As1 Mg1 P1 Sn1 (space group I2_12_12_1, No. 24), (0 0 1)-oriented surface; r²SCAN (remark: may be polar); surface energy 1.0 J/m²